Computed values

We ran r²SCAN+rVV10 on a sheet of VMn3Te8 [R-3m] (1 layer) and found that its avg. NN distance r$_{NN}$ is 2.697 Å, its separation of the outermost nuclei along the surface normal is 3.199 Å and its cell length a is 7.553 Å.
When the neutral V$_{Co}$ defect (next to 11 Co and 1 Cu) in Co$_8$Cu [I4/mmm] (27-atom simulation cell) is calculated with r2SCAN, the average nearest-neighbor outward relaxation at the defect site is -0.010 Å and the maximum host-atom displacement is 0.059 Å.
When Co substituting for Nb in A15 Nb3Si [Pm-3n] (1 in 24) is calculated with PBEsol, the average DOS within approximately ±0.4 eV of the Fermi level is 0.925 states/eV per atom.
We ran PBEsol on a FeCo$_3$Ni$_2$(100) slab [C2/m] (10.4 Å thick film) and found that its surface energy γ is 2.8 J m-2.